formula  space group  functional  remark  result
Na2SrSnBr6  R3  r2SCAN+SOC  doubtful  harmonic mean of the directional hole effective masses 4.685 m_0
Sr3Ca3As4P2  P-62m  PET-OMAD-S (machine-learned potential)  -  formation enthalpy -1.09 eV per atom
CoNi2Ga3  P4/mmm  hybrid DFT (HSE06)  without LO-TO splitting  highest Γ-point phonon frequency 237 cm^-1
Co3NiCu8  P-3m1  EAM (force field)  -  G_VRH 57.97 GPa; Hill Young's modulus E_H 151.8 GPa; elastic constant C11 237.6 GPa; elastic constant C12 95.33 GPa; elastic constant C13 71.06 GPa; elastic constant C33 247.1 GPa